We ran r²SCAN on Na2BaSiSe4 (I-42m) and found that its calculated maximum gap around the Fermi energy is 2.669 eV and its calculated electronic gap between occupied and empty levels is 2.669 eV.
Experimentally, undoped HgTe (zincblende, F-43m) has a band gap of 0.0 eV (298 K, zero-gap, direct). When Fe substituting for Hg in HgTe (F-43m) (1 in 16) is calculated with r²SCAN50 (remark: doubtful), the calculated maximum gap around the Fermi energy is 1.622 eV and the calculated electronic gap between occupied and empty levels is 1.622 eV.
We ran HSE06 on a Sn$_\text{In}$ center (site 2 of 2) in monoclinic In$_{2}$Ga$_{5}$P$_{7}$ (Cm) (site fraction 1/4) and found that its calculated maximum gap around the Fermi energy is 1.823 eV and its calculated electronic gap between occupied and empty levels is 0.000 eV.
We ran HSE06 on rhombohedral RbScIn$_{2}$Cl$_{6}$ (R3) and found that its calculated maximum gap around the Fermi energy is 4.274 eV and its calculated electronic gap between occupied and empty levels is 4.274 eV.
When a Bi$_\text{Si}$ center in tetragonal Ba$_{2}$CuSi$_{2}$O$_{7}$ (P-42$_{1}$m) (site fraction 1/8) is calculated with HSE06 (remark: doubtful), the calculated maximum gap around the Fermi energy is 2.026 eV.
When Pd substituting for Al in double perovskite Sr2AlTaO6 (Fm-3m) (1 in 4) is calculated with HSE06, the calculated maximum gap around the Fermi energy is 1.590 eV, the calculated electronic gap between occupied and empty levels is 0.000 eV, the total magnetic moment per cell is 1 Bohr magnetons and the largest single-site spin moment (m$_{max}$) is 0.760 Bohr magnetons.
We ran vdW-DF3-opt1 on a neutral Si$_\text{Sn}$ center in monoclinic ordered Sn$_{0.2}$Si$_{0.8}$ (Cm) (supercell of 30 atoms) and found that its calculated maximum gap around the Fermi energy is 0.206 eV and its calculated electronic gap between occupied and empty levels is 0.206 eV.
When monoclinic Sr$_{3}$IrO$_{6}$ (P2$_{1}$/c) is calculated with HSE06 (remark: not the ground state), the calculated maximum gap around the Fermi energy is 1.683 eV, the calculated electronic gap between occupied and empty levels is 1.683 eV and the largest single-site spin moment (m$_{max}$) is 1.475 Bohr magnetons.
We ran DD-r²SCANH on a Sb$_\text{As}$ center (site 3 of 3) in orthorhombic InGa$_{7}$P$_{2}$As$_{6}$ (Cmm2) (site fraction 1/12) and found that its calculated maximum gap around the Fermi energy is 1.310 eV and its calculated electronic gap between occupied and empty levels is 1.310 eV.
When a neutral V$_\text{Si}$ center in tetragonal Mg$_{2}$SiTe$_{4}$ (I-42m) (supercell of 56 atoms) is calculated with HISS, the calculated maximum gap around the Fermi energy is 1.764 eV and the calculated electronic gap between occupied and empty levels is 1.764 eV.
In experiments on undoped CdGeP2 (I-42d), the band gap is 1.8 eV. When a Hf$_\text{Cd}$ center in cadmium germanium diphosphide chalcopyrite (site fraction 1/16) is calculated with HSE06, the calculated maximum gap around the Fermi energy is 0.916 eV, the calculated electronic gap between occupied and empty levels is 0.496 eV, the total magnetic moment per cell is 2 Bohr magnetons and the largest single-site spin moment (m$_{max}$) is 0.597 Bohr magnetons.
When a C$_\text{N}$ center (next to 2 In, 2 Sc and 2 Y) in monoclinic YSc$_{4}$In$_{3}$N$_{8}$ (C2/m) (site fraction 1/16) is calculated with HSE06 (remark: doubtful: the run may have ended in a false, metastable or unconverged electronic or spin state), the calculated maximum gap around the Fermi energy is 0.749 eV, the calculated electronic gap between occupied and empty levels is 0.000 eV and the largest single-site spin moment (m$_{max}$) is 0.469 Bohr magnetons.
We ran HSE06 on a Pb$_\text{Tl}$ center (site 2 of 2) in rhombohedral YTl$_{2}$InBr$_{6}$ (R3) (site fraction 1/6) and found that its calculated maximum gap around the Fermi energy is 1.813 eV, its calculated electronic gap between occupied and empty levels is 1.113 eV, its total magnetic moment per cell is 1 Bohr magnetons and its largest single-site spin moment (m$_{max}$) is 0.239 Bohr magnetons.
We ran HLE17 on monoclinic InAl$_{5}$Sb$_{6}$ (Pm) and found that its calculated maximum gap around the Fermi energy is 1.143 eV and its calculated electronic gap between occupied and empty levels is 1.143 eV.
When a neutral Zn$_\text{i}$ center in monoclinic Hg$_{3}$Zn$_{3}$S$_{4}$Se$_{2}$ (Cm) (supercell of 36 atoms) is calculated with HSE06 (remark: doubtful: a label or description may not fit the structure that was computed), the calculated maximum gap around the Fermi energy is 0.818 eV and the calculated electronic gap between occupied and empty levels is 0.818 eV.
We ran HSE06 on a neutral V$_\text{Ga}$ center (site 4 of 6) in monoclinic Ga$_{8}$N$_{7}$P (Cm) (supercell of 32 atoms) and found that its calculated maximum gap around the Fermi energy is 0.770 eV and its calculated electronic gap between occupied and empty levels is 0.000 eV.